Calculated properties

According to r²SCAN+rVV10, a top Ga atom (originally bonded to 5 F) carrying 2 py (py = pyridine) on GaF3(01-12) at its fivefold site (2.01 nm² cell) (remark: a state may be metastable) has a net Bader charge on the Ga atom of 2.11 e, a total Bader charge of the ligands of 0.37 e, a Δz(Ga), outward positive of 1.28 angstrom, a shortest gallium–surface bond length of 1.88 angstrom and a number of unbroken bonds between the Ga atom and the surface of 4. According to ωB97M-V//ωB97X-D3(BJ), the gas-phase ion-pair formation e⁻ + AlCl2(NMe3) → AlCl2⁻ + NMe3⁺ + e⁻ (remark: not checked against measurements) has a minimum energy thermochemically required for the reaction at 0 K of 6.66 eV.